We ran PBEsol on the (010) Ni₃Te₂ surface in P2₁/m (5.6 Å film) and found that its N(E) within ~0.2 eV of EF is 0.863 states/eV per atom.
We ran PBE on the (11-20) surface of PdNi in R-3m (5.3 Å film) and found that its N(E) within ~0.2 eV of EF is 1.685 states/eV per atom, its near-EF spin polarization is -81.25 % and its largest on-site spin moment is 0.935 Bohr magnetons.